Computed values

r2SCAN meta-GGA gives a neutral vacant magnesium site (Vac$_\text{Mg}$) in MgPt$_{2}$Ni (P4/mmm) (32-site supercell) a DOS within ~0.4 eV of E$_{F}$ of 0.674 states/eV per atom, a spin polarization near E$_{F}$ of -37.58 % and a largest on-site spin moment of 0.928 μ_B. GGA-PBEsol gives neutral interstitial niobium (Nb$_\text{i}$) in NbAgIn$_{2}$ (P4/mmm) (32-site supercell) a DOS within ~0.4 eV of E$_{F}$ of 0.500 states/eV per atom. GGA-PBEsol gives KV$_{2}$Br$_{2}$Cl$_{4}$ (C2) a DOS within ~0.4 eV of E$_{F}$ of 0.654 states/eV per atom, a spin polarization near E$_{F}$ of 100 %, a largest on-site spin moment of 2.158 μ_B and an energy relative to the composition-weighted average of KV$_{2}$Cl$_{6}$ and KV$_{2}$Br$_{6}$ in their P$\bar{3}$1m forms of -0.371 meV per atom. r2SCAN meta-GGA gives neutral helium at an interstitial site (He$_\text{i}$) in Ru$_{5}$Rh$_{7}$ (P2/m) (24-site supercell) a DOS within ~0.4 eV of E$_{F}$ of 0.993 states/eV per atom. GGA-PBEsol gives W4Al3InO16 (P-1) a DOS within ~0.4 eV of E$_{F}$ of 0.441 states/eV per atom and an energy relative to the composition-weighted average of WAlO$_{4}$ and WInO$_{4}$ in their I41/a forms of 26.61 meV per atom. r2SCAN+SOC gives Hf$_{3}$Ti$_{4}$C$_{2}$N$_{5}$ (R3m) a DOS within ~0.4 eV of E$_{F}$ of 0.327 states/eV per atom. r2SCAN+rVV10 gives neutral hydrogen at an interstitial site (H$_\text{i}$) in CaLa$_{2}$Bi$_{9}$ (P4/mmm) (24-site supercell) a DOS within ~0.4 eV of E$_{F}$ of 0.506 states/eV per atom. GGA-PBEsol predicts that L12 FePt$_{3}$ (remark: not the ground state) has a DOS within ~0.4 eV of E$_{F}$ of 1.105 states/eV per atom, a spin polarization near E$_{F}$ of -40.59 % and a largest on-site spin moment of 3.216 μ_B. In experiments on it, the ordered moment is 3.3 μB (Cu3Au type, for Fe, atomically ordered, neutron diffraction). BEEF-vdW predicts that MnFe5PtNi (Amm2) has a DOS within ~0.4 eV of E$_{F}$ of 0.870 states/eV per atom, a spin polarization near E$_{F}$ of -49.92 % and a largest on-site spin moment of 3.384 μ_B. GGA-PBEsol predicts that MoMnCo$_{2}$ (P4/mmm) has a DOS within ~0.4 eV of E$_{F}$ of 0.883 states/eV per atom, a spin polarization near E$_{F}$ of 0.83 % and a largest on-site spin moment of 1.365 μ_B. GGA-PBEsol predicts that Ti$_{6}$FeIn$_{2}$ (P$\bar{6}$2m) has a DOS within ~0.4 eV of E$_{F}$ of 1.204 states/eV per atom. HSE12s gives a neutral vacant indium site (Vac$_\text{In}$) in Au$_{3}$Ag$_{2}$In (P$\bar{6}$m2) (24-site supercell) (remark: doubtful) a DOS within ~0.4 eV of E$_{F}$ of 0.280 states/eV per atom.